DFT results

r2SCAN+rVV10 run on CuC6O6S2F4·6H2O (P-1) finished: 24 component of the elastic stiffness tensor in Voigt notation = -3.2 GPa, 25 component of the elastic stiffness tensor in Voigt notation = -1.1 GPa, 26 component of the elastic stiffness tensor in Voigt notation = 9.1 GPa, 34 component of the elastic stiffness tensor in Voigt notation = -8.9 GPa, 35 component of the elastic stiffness tensor in Voigt notation = 7.6 GPa, 36 component of the elastic stiffness tensor in Voigt notation = -0.9 GPa
DFT (r2SCAN) run on CrPd9In2 (P4/mmm) finished: V/N = 15.6 Å^3/atom
r2SCAN+rVV10 run on orthorhombic CuAs4S3Cl (Pbcm, orthorhombic) finished: 11 component of the elastic stiffness tensor in Voigt notation = 30.6 GPa, 12 component of the elastic stiffness tensor in Voigt notation = 3.4 GPa, 13 component of the elastic stiffness tensor in Voigt notation = 11.9 GPa, 22 component of the elastic stiffness tensor in Voigt notation = 34.5 GPa, 23 component of the elastic stiffness tensor in Voigt notation = 12.6 GPa, 33 component of the elastic stiffness tensor in Voigt notation = 30.0 GPa
DFT (r2SCAN) run on VMoNi (P4/nmm) finished: spectral reflectance R(λ) at 450 nm = 62 %, spectral reflectance R(λ) at 550 nm = 65 %, spectral reflectance R(λ) at 633 nm = 65 %, spectral reflectance R(λ) at 650 nm = 65 %
r2SCAN+U run on triclinic La3U2O10 (P1, triclinic) finished: per-atom electron population of the occupied U(5f) states = 2.4, mean energy of the filled uranium 5f states measured from the valence band edge = -2.36 eV, per-atom electron population of the occupied O(2p) states = 4.6, mean energy of the filled oxygen 2p states measured from the valence band edge = -2.99 eV
DFT (r2SCAN) run on Zr2CuP (Amm2) finished: Cu–P nearest-neighbor distance = 2.34 Å, Zr–P nearest-neighbor distance = 2.72 Å, Zr–Cu nearest-neighbor distance = 2.73 Å
r2SCAN+rVV10 run on triclinic C22H18CuN10O14S4 (P-1, triclinic) finished: mh* at 15° from [11−1] = 14 m₀, mh* at 17° from [111] = 26 m₀, mh* at 12° from [1−10] = 45 m₀
DFT (r2SCAN) run on NaGdP4O12 (P21/c) finished: Na-site Vzz = 0.71 ×10²¹ V/m², Na-site field-gradient asymmetry parameter = 0.71, Na quadrupolar coupling magnitude = 1.78 MHz, highest nuclear quadrupole resonance frequency of sodium = 0.962 MHz, Gd-site Vzz = 11.1 ×10²¹ V/m², Gd-site field-gradient asymmetry parameter = 0.64